Calculated properties

At the r2SCAN0 level, boron trioxide in P32 shows a calculated min. direct gap of 11.95 eV, a density of 3.21 g/cm³ and an energy relative to competing phases of 21 meV/atom. Experimentally, B2O3 (amorphous, vitreous) has a density of 1.844 g/cm³ (298 K). At the DFT-HSE06 level, CdRb2F4 in I4/mmm shows a calculated min. direct gap of 7.10 eV. At the r2SCAN+U level, MnHgRb2Cl6 in Fm-3m shows a calculated min. direct gap of 1.05 eV. According to HSEsol, CdMg3Se4 in I-42m has a calculated min. direct gap of 2.98 eV, a density of 3.95 g/cm³ and an energy relative to competing phases of 23 meV/atom. According to r2SCANh, BiBaO2F in Cmcm has a calculated min. direct gap of 4.27 eV, a density of 6.75 g/cm³ and an energy relative to competing phases of 127 meV/atom. At the r2SCAN+D4 level, AuAsF8 in P-1 shows a calculated min. direct gap of 2.66 eV. At the DFT-HSE06 level, NaKO in P4/nmm shows a calculated min. direct gap of 4.06 eV. At the DFT-r2SCAN level, K2Ti5O8N2 in C2/m shows a calculated min. direct gap of 2.09 eV. According to r2SCAN+U, vanadium(IV) oxide sulfate in Cc has a calculated min. direct gap of 1.94 eV. According to DFT-HSE06, La2InSe4Cl in Pbam has a calculated min. direct gap of 1.72 eV. According to PBE0, Cs2LiAlF6 in Fm-3m has a calculated min. direct gap of 10.06 eV, a density of 4.43 g/cm³ and an energy relative to competing phases of 90 meV/atom. At the DFT-HSE06 level, KSi2O4Cl in R-3m shows a calculated min. direct gap of 5.04 eV. At the DFT-r2SCAN level, InRbGeTe4 in I-4 shows a calculated min. direct gap of 1.41 eV. At the DFT-HSE06 level, AlGaCu2S4 in Pmn21 shows a calculated min. direct gap of 2.35 eV. At the HSEsol level, ScLiK2As2 in Ibam shows a calculated min. direct gap of 1.81 eV and a density of 2.91 g/cm³. At the DFT-HSE06 level, Na8K2O5 in I4/m shows a calculated min. direct gap of 3.43 eV. According to HSEsol, Tl2SiSe3 in P-1 has a calculated min. direct gap of 2.17 eV, a density of 6.57 g/cm³ and an energy relative to competing phases of -8 meV/atom. Experiment gives it a density of 6.49 g/cm³ (triclinic, X-ray density). At the DFT-HSE06 level, V3CrAsSe3 in Pm shows a calculated min. direct gap of 1.21 eV. At the DFT-HSE06 level, beryllium silicon nitride in Pmc21 shows a calculated min. direct gap of 6.98 eV. According to DFT-HSE06, K5ScS4 in I-4 has a calculated min. direct gap of 3.21 eV. According to DFT-r2SCAN, Lu2NbO6H in P-1 (without spin polarization) has a calculated min. direct gap of 3.91 eV. At the r2SCAN+U+rVV10 level, Mn5Na3Si8O24 in C2/m shows a calculated min. direct gap of 0.46 eV. According to DFT-r2SCAN, nickel diarsenide in C2/c has a calculated min. direct gap of 0.70 eV. As measured, NiAs2 (β, rammelsbergite, marcasite type, Pnnm) has a band gap of 0.05 eV (ceramic, approximate thermal gap from 400-500 K data, sintered sample, resistivity versus temperature). According to DFT-HSE06, PaRbSe3 in R-3m has a calculated min. direct gap of 1.52 eV and a calculated band gap in the presence of spin-orbit coupling of 1.36 eV.